Calculated properties

Compound & Symmetry & Case & Method & Result \\
\hline
Si16C15N & I-43m & - & PBEsol & length of lattice vector a 8.693 Å \\
As$_2$In$_4$NSb & Pmm2, #25 & C incorporated on the As sublattice (site 1 of 2), dopant: C, 12.5% & r2SCAN & length of lattice vector a 4.171 Å; lattice parameter b 4.074 Å; cell parameter along the c axis 11.87 Å; average bond length at the dopant site (4 nearest neighbors) 2.205 Å; change in cell volume per atom -3.471 % \\